First-principles data

1. orthorhombic Al6FeMn3 [Amm2]: DFT-PBEsol excess enthalpy over a mechanical mixture of I4/mmm Fe2Al3 and I4/mmm Mn2Al3 6.688 meV per atom, Poisson's ratio (Hill) 0.290, longitudinal sound velocity v_l (polycrystalline) 7.056 km s⁻¹, shear sound speed (polycrystalline) 3.837 km s⁻¹, Debye characteristic temperature from elastic data 547.8 K